DFT results

Cs2NbTe3 (Cmcm)
functional: r2SCAN+rVV10
Vzz(Cs): 6.20 ×10²¹ V/m²
EFG asymmetry parameter η at the Cs site: 0.73
magnitude of e²qQ/h at the Cs site: 0.515 MHz
max. NQR freq. (Cs): 0.104 MHz
Vzz(Nb): 11.1 ×10²¹ V/m²
EFG asymmetry parameter η at the Nb site: 0.00

ScMnRu2 intermetallic (P4/mmm, tetragonal)
functional: DFT-r2SCAN
elastic stiffness C11: 296 GPa
elastic stiffness C12: 96.3 GPa
elastic stiffness C13: 119 GPa
elastic stiffness C33: 254 GPa
elastic stiffness C44: 97.0 GPa
elastic stiffness C66: 71.4 GPa